First-principles data

Calculations on Sc8Se7S5 (space group C2) with HSE (remark: doubtful: it includes the strain energy of another functional's geometry) yield a formation energy referenced to the Fddd phases of Sc2S3 and Sc2Se3 of 7.947 meV/atom.
Calculations on Sc4Se5S (space group Fdd2) with HSE (remark: doubtful: it includes the strain energy of another functional's geometry) yield a formation energy referenced to the Fddd phases of Sc2S3 and Sc2Se3 of 3.038 meV/atom.